Calculated properties

formula & space group & system & functional & remark & result \\
\hline
trigonal Pt$_{2}$Al$_{3}$ & P$\bar{3}$m1 & freestanding 1.18-nm-diameter nanowire oriented along the [2$\bar{1}$$\bar{1}$0] direction, 29 atoms per repeat, as Al17Pt12, 300 K, current along the wire & RPBE on rescaled r²SCAN geometries & not checked against measurements; partly reconstructed from the ideal cut & ballistic conductance G$_{b}$ 5.65 G₀; ballistic conductance per unit cross-sectional area 0.389 ×10¹⁵ S/m²; ratio of ballistic conductance per cross-sectional area to that of the bulk 0.821; σ/σ$_{bulk}$ (same constant τ) 0.380 \\
Mo & Im-3m & free-standing 1.95 nm diameter [100] nanowire, 60 atoms per repeat, 300 K, current along the wire & RPBE on rescaled r²SCAN geometries & not checked against measurements & ballistic conductance G$_{b}$ 30.5 G₀; ballistic conductance per unit cross-sectional area 0.783 ×10¹⁵ S/m²; ratio of ballistic conductance per cross-sectional area to that of the bulk 0.628; σ/σ$_{bulk}$ (same constant τ) 0.362 \\
hexagonal rhenium (Re) & P6$_{3}$/mmc & freestanding 0.64-nm-diameter nanowire oriented along the [2$\bar{1}$$\bar{1}$0] direction, 6 atoms per repeat, 300 K, current along the wire & PBEsol on rescaled r²SCAN geometries & not checked against measurements & ballistic conductance G$_{b}$ 6.13 G₀; ballistic conductance per unit cross-sectional area 1.49 ×10¹⁵ S/m²; ratio of ballistic conductance per cross-sectional area to that of the bulk 1.29; σ/σ$_{bulk}$ (same constant τ) 1.10 \\
orthorhombic palladium monosilicide (PdSi) & Pnma & freestanding 0.97-nm-diameter nanowire oriented along the [100] direction, 28 atoms per repeat, as Pd14Si14, 300 K, current along the wire & DFT-r2SCAN & not checked against measurements; partly reconstructed from the ideal cut & Sharvin conductance at a Fermi-level offset of -0.2 eV 2.27 G₀; Sharvin conductance at a Fermi-level offset of -0.1 eV 3.44 G₀; Sharvin conductance at a Fermi-level offset of +0.1 eV 3.01 G₀; Sharvin conductance at a Fermi-level offset of +0.2 eV 3.49 G₀ \\